First-principles data

According to PET-OMAD-S (machine-learned potential), Pt2S2SeTe in P1 (P1 order with 58% unlike pairs) (remark: doubtful: it includes the strain energy of another functional's geometry) has a formation energy of -0.38 eV/atom.

At the GGA-PBEsol level, Ag₂CuSn₂ in I4mm, no. 107 shows a formation energy of 0.04 eV/atom.